Simulation summary

Y3ScPt4Sb4 (space group P-43m, cubic) by PET-OMAD-S (machine-learned potential) -> G_H 51.36 GPa, isotropic Young's modulus in the Voigt–Reuss–Hill (VRH) scheme 132.4 GPa, maximum phonon frequency at Γ (simulation cell) 226.9 1/cm, mixing energy relative to YPtSb and ScPtSb in the F-43m structure 6.099 meV/atom, Poisson's ratio (Voigt–Reuss–Hill average) 0.289, polycrystalline longitudinal sound velocity 4.237 km s⁻¹